Compound & Symmetry & Case & Method & Remark & Result \\
\hline
MoSeTe & R3m & +1.2% biaxial strain in the (0001) plane & PBE+D3(BJ) & - & volume 22.0 A^3/atom \\
rhombohedral Mg2 O5 Sn1 Zn2 & R3m, rhombohedral & - & DFT-PBE & - & volume 13.4 A^3/atom \\
orthorhombic C1 Li1 & Immm, orthorhombic & - & DFT-PBEsol & - & lowest optical phonon frequency at Γ (imaginary shown as negative) 290.5 cm⁻¹; average ε_∞ 3.430; n_avg (long-wavelength limit, mean over directions) 1.852 \\
tetragonal Ga2 Pd1 & I4/mcm, tetragonal & - & DFT-PBE & - & enthalpy of formation -0.44 eV per atom \\
orthorhombic C3 O8 Pb1 & Cmmm, orthorhombic & - & MACE-MPA-0 (machine-learned potential) & - & lowest optical phonon frequency at Γ (imaginary shown as negative) -676.4 cm⁻¹ \\
Ta5NbN6 & Cm & -1% uniaxial strain along [010] & DFT-PBE & doubtful & electronic density of states near the Fermi level (within about 0.4 eV) 0.115 states/eV per atom \\
SnGe3SeTe3 & Cm & -1% biaxial strain in the (001) plane & SevenNet-0 (machine-learned potential) & - & elastic strain energy 1.284 meV per atom; mean biaxial stress (tension positive) -0.723 GPa \\
Zn2GeSnO6 & R3 & - & PBE0 & - & computed band gap 4.38 eV \\